CH2CC/Mo(111); r2SCAN+rVV10//rev-vdW-DF2 (remark: the same calculation in rev-vdW-DF2 missed its lab check); formation energy (against CH4(g) and H2(g)): 2.35 eV
PF2 on the Si-terminated PtSi(011) surface (axes b < a < c); optB88-vdW//rev-vdW-DF2 (remark: the same calculation in rev-vdW-DF2 missed its lab check); formation energy (against HF(g), PH3(g) and H2(g)): -1.39 eV
Si-terminated HfSi(210) slab with Hf(CH3)2 adsorbed (bulk axes b < c < a); RPBE//rev-vdW-DF2 (remark: the same calculation in rev-vdW-DF2 missed its lab check); formation energy (against Hf(s), CH4(g) and H2(g)): 1.22 eV
an interstitial O2 molecule in amorphous InGaZnO4 of low density (5.53 g/cm³), at a site beside a void where it rests at charge 0 as a triplet O2 molecule, with O bonded to no metal, and O bonded to no metal, Fermi level at the conduction band minimum, against O2 gas; HISS (remark: a learned potential made the glass; not checked against measurements, and a related check on crystals missed; without dispersion; one site in one model; includes a lasting rearrangement of the glass); formation energy (charge 0): 0.46 eV; formation energy (charge -2): -1.76 eV
SiHI/t-MoSi2(112) (Si-terminated); optB88-vdW//rev-vdW-DF2 (remark: the same calculation in rev-vdW-DF2 missed its lab check); formation energy (against SiH4(g), HI(g) and H2(g)): -1.54 eV
Cl interstitial in an amorphous In-Ga mixed oxide (In:Ga = 1:5 by moles of metal), averaged over sites, Fermi level at EC, chemical potential from ½Cl2; HSE06 (remark: a learned potential made the glass; not checked against measurements); formation energy (charge -1): -0.71 eV
COH/Ir(211); RPBE//rev-vdW-DF2 (remark: the same calculation in rev-vdW-DF2 missed its lab check); formation energy (against CH4(g), H2O(g) and H2(g)): 1.19 eV
atomic H adsorbed on Ru(0001) precovered with 1.3 cymene per nm², 1.59 nm² cell, cymene: p-cymene; optB88-vdW//rev-vdW-DF2 (remark: the same calculation in rev-vdW-DF2 missed its lab check on clean surfaces); formation energy (against H2(g)): -0.57 eV
SiH2/Rh(211); optB88-vdW//rev-vdW-DF2 (remark: the same calculation in rev-vdW-DF2 missed its lab check; some starts fell apart, so it may be short-lived); formation energy (against SiH4(g) and H2(g)): -1.97 eV
TaBr adsorbed on the N-terminated (10-11) surface of ε-TaN; RPBE//rev-vdW-DF2 (remark: the same calculation in rev-vdW-DF2 missed its lab check); formation energy (against Ta(s), HBr(g) and H2(g)): -1.13 eV
AlH(N(CH3)2) adsorbed on Al/Ir-terminated IrAl(110); RPBE//rev-vdW-DF2 (remark: the same calculation in rev-vdW-DF2 missed its lab check; a bond is so stretched that an adsorbate may be little more than its pieces); formation energy (against Al(s), CH4(g), NH3(g) and H2(g)): 0.02 eV
TaCl surface species on a TaSi2(10-12) slab with silicon termination; RPBE//rev-vdW-DF2 (remark: the same calculation in rev-vdW-DF2 missed its lab check); formation energy (against Ta(s), HCl(g) and H2(g)): -1.63 eV
MoBr surface species on a Mo5Si3(110) slab with silicon termination; r2SCAN+rVV10//rev-vdW-DF2 (remark: the same calculation in rev-vdW-DF2 missed its lab check); formation energy (against Mo(s), HBr(g) and H2(g)): -0.85 eV
CH3CHCH surface species on an Al3Ta(110) slab with aluminum termination; RPBE//rev-vdW-DF2 (remark: the same calculation in rev-vdW-DF2 missed its lab check); formation energy (against CH4(g) and H2(g)): 3.32 eV
Al(N(CH3)2)2 adsorbed on Al/Sc-terminated Al3Sc(111); RPBE//rev-vdW-DF2 (remark: the same calculation in rev-vdW-DF2 missed its lab check); formation energy (against Al(s), CH4(g), NH3(g) and H2(g)): 3.76 eV
atomic H adsorbed on Si-terminated CoSi2(111) precovered with 16.1 Si per nm², 1.12 nm² surface supercell; RPBE//rev-vdW-DF2 (remark: the same calculation in rev-vdW-DF2 missed its lab check on clean surfaces); formation energy (against H2(g)): -0.31 eV; change in adsorption energy from the clean surface (positive if weaker): -0.04 eV